Calculated properties

Calculations on Cu-site Ni in tetragonal Al₂CuPt₂FeTi₂ (P4̄m2, #115) (on 1 of 4 sublattice sites) with r2SCAN meta-GGA yield a cell length a of 4.289 angstrom, a lattice parameter c of 6.127 angstrom, an average nearest-neighbor distance at the 8-coordinate dopant site of 2.628 angstrom and a change in average atomic volume of -0.355 %.

Calculations on Ag3ZnAl6 (P-3m1) with vdW-DF2 yield a calculated bandgap of 0.00 eV.

With r2SCAN+D3(BJ), we obtain for the (100) face of tetragonal Ga₂In₂BAs₅ (I4̄m2, #119) (5.9 Å thick film) (remark: doubtful) an E_vac − EF of 4.83 eV.

Calculations on the (112̄0) face of rhombohedral HgMnRb₂Cl₆ (R3̄, #148) (10.9 Å thick film) with DFT (PBEsol) (remark: not the ground state) yield an IP of 5.71 eV.

With HSE06 hybrid DFT, we obtain for the (110) face of orthorhombic SnGe₂Se₂Te (Cmc2₁, #36) (17.1 Å thick film) a calculated bandgap of 1.16 eV.

Calculations on a sheet of WMoSeTe3 with rMS-RPBEl (remark: doubtful) yield an EA of 3.85 eV.

With HISS+SOC, we obtain for the (010) face of monoclinic Al₇Ga₂W₂ (C2/m, #12) (4.1 Å thick film) an E_vac − EF of 3.88 eV.

With r2SCAN+rVV10, we obtain for Hf2Zr3TiFeSe2 (Cm) an E_form of -0.64 eV/atom.

With r2SCAN meta-GGA, we obtain for the (010) face of orthorhombic WZrMn₂O₈ (Cmmm, #65) (7.0 Å thick film) (remark: not the ground state) a surface formation energy of 0.30 J m⁻².

With r2SCAN+rVV10+SOC, we obtain for the (001) face of tetragonal Ir₄BaGe₆ (I4̄2m, #121) (13.4 Å thick film) a surface formation energy of 1.27 J m⁻².

Calculations on the (101) face of tetragonal AlRh₅Ti₄ (P4/mmm, #123) (5.7 Å thick film) with r2SCAN meta-GGA yield a nearest-neighbor distance averaged over all atoms of 2.485 angstrom, a slab thickness between the outermost nuclei of 5.178 angstrom and a separation of the closest pair of atoms of 2.428 angstrom.

Calculations on the (112̄0) face of hexagonal Hf₄C₂SiGe (P6̄m2, #187) (8.1 Å thick film) with DFT (PBEsol) yield a DOS within ~0.2 eV of EF of 0.515 states/eV per atom.

Calculations on a 2D sheet of rhombohedral VZr₃S₈ (R3̄m, #166) (1-layer slab) with HSE06+D3(BJ) yield a largest atomic spin magnetic moment of 1.057 μ_B.

Calculations on a neutral vacancy on the N sublattice (site 2 of 3) in orthorhombic TaLuN₂O (Pmc2₁, #26) (40-site supercell) with HSE06 hybrid DFT yield a calculated largest energy gap near the Fermi level of 1.732 eV and a calculated E_gap (HOMO-LUMO) of 0.000 eV.

Calculations on the (100) face of orthorhombic NiY₂BaO₅ (Immm, #71) (5.6 Å thick film) with HISS (remark: not the ground state) yield an EA of 1.57 eV.

With PET-OMat-S+D3(BJ) (machine-learned potential), we obtain for the (112̄0) face of trigonal In₄NP₃ (P3m1, #156) (4.0 Å thick film) a surface formation energy of 0.59 J m⁻².

Calculations on the (110) face of tetragonal Mo₄W₅Ta (P4/mmm, #123) (4.5 Å thick film) with DFT (PBEsol) yield a surface formation energy of 3.22 J m⁻².

Calculations on Pd-site Au (site 3 of 5) in orthorhombic SnCuPd₂ (Pmmm, #47) (12.5% Au-doped) with HSE06 hybrid DFT yield a DOS within ~0.4 eV of EF of 0.335 states/eV per atom.

Calculations on C-site Ge (next to 3 Nb and 1 Si) in trigonal Nb₂ZrSi₂C₅ (P3m1, #156) (on 1 of 20 sublattice sites) with HSE06 hybrid DFT yield a DOS within ~0.4 eV of EF of 0.193 states/eV per atom.

Calculations on Cd substituting for Al in WAl12 (Im-3) (1 in 24) with HSE06 hybrid DFT yield a DOS within ~0.4 eV of EF of 0.305 states/eV per atom.

Calculations on the (110) surface of RbInPo (Cmcm) (8.9 Å film) with HSE06 hybrid DFT yield a calculated bandgap of 0.69 eV.

With HSE06 hybrid DFT, we obtain for the (010) face of monoclinic Mo₄W₂Ta (Cm, #8) (6.3 Å thick film) (remark: doubtful: it includes the strain energy of another functional's geometry) a surface formation energy of 3.90 J m⁻².

With HSE06 hybrid DFT, we obtain for Ce4Rh12Si (Im-3m) a DOS within ~0.4 eV of EF of 0.666 states/eV per atom.

With DFT (PBEsol), we obtain for the (100) face of stannite copper cadmium germanium sulfide (13.6 Å thick film) an EA of 5.11 eV.